Calculations on InBAl2As4 (Pm) (-2.4% uniaxial strain along [100]) with GGA-PBEsol (remark: doubtful) yield an effective mass of electrons of 0.25 m_e.
With GGA-PBEsol, we obtain for CdZn3S2Te2 (Cmm2) (+1% uniaxial strain along [001]) an effective mass of electrons of 0.10 m_e.